Calculated properties

α-cristobalite SiO<sub>2</sub> (101) with silanol number α<sub>OH</sub> = 4.9 nm⁻² (single silanols), C atom (in C10H10O3Y; bonded to H, O and 2 C; one of 2 alike) of the adsorbed product of the step O-Y(C5H5)2* + O3 → O-Y(C5H5)(C5H5O3)* (earlier: YCp3 binds at O-H and loses Cp as CpH), adsorbate coverage of 0.61 per nm² | HSE06 ΔSCF on r2SCAN+rVV10 geometries (remark: its lab check passed, but had no case like this; the product may have lower forms) | E<sub>B</sub>(C 1s) (adsorbate-free surface E<sub>vac</sub> = 0, calibrated to one experimental line) 291.85 eV
pristine monoclinic HfO<sub>2</sub>(-111), C atom (in C3H5O2; bonded to 3 H and C) of reacted EtCOOH (split into C3H5O2 (on Hf) and H (on O)), adsorbate coverage of 0.76 per nm² | PBEsol ΔSCF on r2SCAN+rVV10 geometries (remark: its lab check passed, but had no case like this; other products may be lower) | E<sub>B</sub>(C 1s) (adsorbate-free surface E<sub>vac</sub> = 0, calibrated to one experimental line) 290.15 eV